Simulation summary

## RhSn2 in I4/mcm, Hf substituting for Rh, 1 in 8
vdW-DF3-opt1 results
density of states within about 0.4 eV of the Fermi level: 0.430 states/eV per atom

## InLaMgZn2 in I-4m2, neutral La-on-In antisite defect, 25-atom cell
HSE12s results
density of states within about 0.4 eV of the Fermi level: 0.429 states/eV per atom

## Sn3GeSi12 in Cm, neutral Sn-on-Si antisite (site 5 of 12), 32-atom cell
LDA results
density of states within about 0.4 eV of the Fermi level: 0.143 states/eV per atom

## Al3Ga4Sr2Zn in P-4m2, neutral Al-on-Ga antisite defect (site 1 of 3), 30-atom cell
r²SCAN+rVV10 results
density of states within about 0.4 eV of the Fermi level: 0.224 states/eV per atom

## Mg2ZnGa9 in P4/mmm, Al substituting for Ga (site 3 of 4), 1 in 18
HISS results
density of states within about 0.4 eV of the Fermi level: 0.283 states/eV per atom

## Al5RuSc in P4/mmm, Au dopant on a Ru site, 1 in 4
vdW-DF3-opt2 results
density of states within about 0.4 eV of the Fermi level: 0.336 states/eV per atom

## Ge6Lu4Ru7 in Im-3m
HISS results
density of states within about 0.4 eV of the Fermi level: 0.478 states/eV per atom

## C3Cr2Ta4 in P3m1
r²SCAN+SOC results
density of states within about 0.4 eV of the Fermi level: 0.403 states/eV per atom

## Ag3InMg4 in P4/mmm
LDA results
density of states within about 0.4 eV of the Fermi level: 0.262 states/eV per atom

## IrMoV14 in P4/mmm, neutral vanadium monovacancy (site 2 of 5), 32-atom cell
r²SCAN+SOC results
density of states within about 0.4 eV of the Fermi level: 1.217 states/eV per atom

## Ir6MoV in P-6m2, neutral Ir monovacancy (site 2 of 2), 24-atom cell
LDA results
density of states within about 0.4 eV of the Fermi level: 0.600 states/eV per atom

## AsCuSiZr in P4/nmm
SOGGA results
density of states within about 0.4 eV of the Fermi level: 0.226 states/eV per atom